First-principles data

DD-RSH-CAM run on hexagonal lanthanum oxide in P-3m1, gallium-on-lanthanum substitution (Ga_La) finished: closest gallium–oxygen distance, charge state +3 = 1.83 Å, Δr(Ga) from the lattice site, q = +3 = 0.55 Å, closest gallium–oxygen distance, charge state +2 = 1.83 Å, Δr(Ga) from the lattice site, q = +2 = 0.57 Å, closest gallium–oxygen distance, charge state 0 = 1.86 Å, Δr(Ga) from the lattice site, q = 0 = 0.78 Å